Calculated properties

rVV10 predicts that the magnesium niobium iodide MgNbI4 in R-3m has a N(E) within ~0.2 eV of EF of 0.508 states/eV per atom, an isotropic shear modulus μ (Hill approximation) of 12.52 GPa, a Young's modulus (Voigt–Reuss–Hill average) of 31.96 GPa, an elastic tensor component C11 of 53.07 GPa, an elastic tensor component C12 of 14.92 GPa and an elastic tensor component C13 of 12.30 GPa. DFT (r2SCAN) predicts that the francium rubidium tantalum oxide FrRb2TaO4 in I-42m (+2% biaxial strain in the (001) plane, other dimensions held) has a mean NN distance of 2.292 angstrom, a minimum first-shell coordination distance d_min of Rb of 2.812 angstrom and a longest Rb–neighbour distance in the first coordination sphere of 2.812 angstrom. DFT-PBEsol gives the copper nickel germanide CuNiGe4 in R-3m (remark: without LO-TO splitting) a maximum zone-center phonon frequency (no LO-TO splitting) of 209 1/cm. PET-OMat-S (machine-learned potential) gives Zr3MoW2Si3 in Amm2 an average volume per atom of 16.9 Å3/atom. r2SCAN+D3(BJ) gives SiTeS in Ima2 a mean separation ⟨d⟩ between tellurium and its 2 closest neighbors of 2.499 angstrom. hybrid DFT (HSE06) predicts that the Ni-Rh-Ga compound NiRh2Ga3 in P4/mmm has a theoretical bandgap of 0.00 eV. DFT (r2SCAN) predicts that diniobium carbide in Pnnm has a N(E) within ~0.2 eV of EF of 0.397 states/eV per atom, a Drude plasma energy ħω_p averaged over directions of 3.809 eV and a ⟨ρλ⟩ (orientational average) of 15.97 10⁻¹⁶ Ω m². PET-MAD-S 1.6 (machine-learned potential) predicts that the Mg-Sc-Zn-Pt compound MgScZnPt in P4mm has a ΔEf of -0.73 eV/atom. rev-vdW-DF2 gives the Zr-Ta-W-Mo compound ZrTaWMo in Pm (remark: doubtful: it includes the strain energy of another functional's geometry) a ΔEf of 0.05 eV/atom. DFT (r2SCAN) gives the niobium iron arsenide NbFeAs in F-43m a unit-cell edge length a of 5.662 angstrom, a theoretical density of 8.184 g/cm^3 and a mean NN distance of 2.452 angstrom. PET-MAD-S 1.6 (machine-learned potential) predicts that dimolybdenum nitride in P-31m has a lowest zone-centre optic mode frequency (negative when imaginary) of 150.7 1/cm. PET-MAD-S 1.6 (machine-learned potential) predicts that the W-Pt compound WPt2 in I4/mmm (on the lattice of TaPt2) has a lowest zone-centre optic mode frequency (negative when imaginary) of 80.87 1/cm. DFT-PBEsol gives the Mn-Ga compound MnGa4 in Im-3m (+2% biaxial strain in the (001) plane) an average volume per atom of 17.3 Å3/atom. DFT (r2SCAN) predicts that the manganese arsenide Mn5As in Cmmm (on the lattice of Co5As) (remark: doubtful; without LO-TO splitting) has a maximum zone-center phonon frequency (no LO-TO splitting) of 337 1/cm. DFT-PBEsol gives the indium aluminum phosphide InAl3P4 in Amm2 (at 3 GPa) a lowest zone-centre optic mode frequency (negative when imaginary) of 60.39 1/cm, an average lattice thermal conductivity at 300 K of 27.82 W m⁻¹ K⁻¹ and an average lattice thermal conductivity of the isotopically pure crystal at 300 K of 27.87 W m⁻¹ K⁻¹. DFT-PBEsol gives B2 ruthenium aluminide (remark: without LO-TO splitting) a maximum zone-center phonon frequency (no LO-TO splitting) of 323 1/cm. GAM gives Mg2CdBN3 in P63/mmc a bulk modulus K of 89 GPa. PET-MAD-S 1.6 (machine-learned potential) predicts that the strontium cadmium antimonide Sr2CdSb2 in Cmc21 (remark: without LO-TO splitting) has a maximum zone-center phonon frequency (no LO-TO splitting) of 159 1/cm. hybrid DFT (HSE06) gives the Ir-Pt compound IrPt4 in I4/m (-2% uniaxial strain along [110]) (remark: without LO-TO splitting) a maximum zone-center phonon frequency (no LO-TO splitting) of 186 1/cm. PBEsol+DMFT gives La2CoSn in R3m (-0.8% biaxial strain in the (11-20) plane) a maximum long-time d-shell magnetic moment in the paramagnetic phase of 0.290 μB, a largest equal-time local magnetic moment of any d shell of 1.515 μB and a mass enhancement m*/m of 1.225. When unstrained BaTiO3 (perovskite, P4mm) is measured, the band gap is 3.3 eV (approximate). hybrid DFT (HSE06) predicts that tetragonal BTO (-1.6% biaxial strain in the (110) plane) has a theoretical bandgap of 3.27 eV. hybrid DFT (HSE06) gives wolframite-type GaTaO4 in P2/c a lowest zone-centre optic mode frequency (negative when imaginary) of 117.2 1/cm. DFT (r2SCAN) predicts that HgZn4Se4Te in Imm2 has a theoretical direct band gap of 0.911 eV. DFT (LDA) gives V2MoP3 in R32 a N(E) within ~0.4 eV of EF of 0.475 states/eV per atom and a ΔE_mix vs. P-6m2 MoP and P-6m2 VP of -11.29 meV/atom. BEEF-vdW predicts that Ti4Mo4C3N in I4mm has a ΔEf of -0.67 eV/atom. PET-OMat-S (machine-learned potential) gives the Ru-Al compound RuAl5 in P-3m1 (remark: without LO-TO splitting) a maximum zone-center phonon frequency (no LO-TO splitting) of 349 1/cm. DFT (r2SCAN) gives Zr8AgAuIn2 in C2/m (+3% biaxial strain in the (001) plane) an average volume per atom of 22.0 Å3/atom. PET-OMat-S (machine-learned potential) gives the strontium copper silicide SrCuSi in P63/mmc (remark: without LO-TO splitting) a maximum zone-center phonon frequency (no LO-TO splitting) of 280 1/cm. TM gives the scandium indium gallium nitride ScInGaN3 in P3m1 (+1.5% uniaxial strain along [0001]) a strain energy of 2.521 meV/atom and a uniaxial stress σ (positive in tension) of 5.280 GPa. DFT-PBEsol gives the rubidium yttrium bromide Rb3YBr6 in R-3 a static εr of 6.1. DFT (r2SCAN) gives the potassium rubidium aluminum oxide KRbAl2O4 in I-4 a me* of 0.41 m_e. Experiment gives NiO (phase not stated) an ordered moment of 1.9 μB (for Ni, antiferromagnetic ordered phase). DFT-PBEsol gives nickel(II) oxide in P3m1 a N(E) within ~0.2 eV of EF of 0.955 states/eV per atom, a degree of spin polarisation around EF of -40.21 % and a maximum local spin moment of 1.360 μB.